Computed values

With LDA, we obtain for Al2Zr2Zn [No. 139] a ΔEf of -0.31 eV atom⁻¹.
With HSE06, we obtain for Ca2ScNbO6 [No. 148] (fixed Sr2ScNbO6 cell) (remark: without LO-TO splitting) a highest phonon wavenumber at q = 0 (without LO–TO splitting) of 776 1/cm.